First-principles data

r²SCAN+U gives NiAg$_2$O$_2$ (space group R$\bar{3}$m, No. 166) (remark: may be too low, without LO-TO splitting) a largest phonon frequency in the Brillouin zone of 460 cm⁻¹.